At the PBE+D3(BJ) level, a GeO₄Si(001) slab (P2₁/c, #14) (7.0-Å-thick slab) (remark: doubtful: it includes the strain energy of another functional's geometry) shows a surface energy of 2.18 J/m2.
According to optB88-vdW, a LaRu₃SbSi(112̄0) slab (P6̄m2, #187) (11.5-Å-thick slab) (remark: doubtful: it includes the strain energy of another functional's geometry) has a surface energy of 1.52 J/m2.
At the DFT-PBE level, a CsCl-type RuSc(110) slab (9.0-Å-thick slab) (remark: doubtful: it includes the strain energy of another functional's geometry) shows a surface energy of 1.82 J/m2.
At the DFT-PBE level, a gadolinium scandium oxide(100) slab (Pnma, #62) (5.8-Å-thick slab) shows a surface energy of 1.11 J/m2.
According to DFT-PBE, a FeS₄Ti₂(001) slab (C2/m, #12) (5.0-Å-thick slab) (remark: doubtful) has a surface energy of 1.39 J/m2.
According to DFT-r2SCAN, the (001) surface of CrB-type CaSi (Cmcm) (9.7 Å film) (remark: doubtful: it includes the strain energy of another functional's geometry) has a surface energy of 0.80 J/m2.
According to DFT-PBEsol, the (110) surface of Heusler MnCo2Si (Fm-3m) (3.9 Å film) has a surface energy of 2.49 J/m2.
At the PET-OMAD-S (machine-learned potential) level, the (010) surface of TaNbP2 (Pc) (9.4 Å film) shows a surface energy of 2.42 J/m2.
According to DFT-PBE, an AuCuHf₄(100) slab (C2/m, #12) (17.2-Å-thick slab) has a surface energy of 2.63 J/m2.
At the PET-OMat-S (machine-learned potential) level, a CdTi₂(110) slab (I4/mmm, #139) (10.1-Å-thick slab) shows a surface energy of 1.53 J/m2.
According to MEAM (force field), a L12 Ni₃Pt(111) slab (8.3-Å-thick slab) has a surface energy of 1.61 J/m2.
At the MACE-MPA-0 (machine-learned potential) level, a GeN₄Si₂(010) slab (P2₁/m, #11) (6.0-Å-thick slab) shows a surface energy of 2.20 J/m2.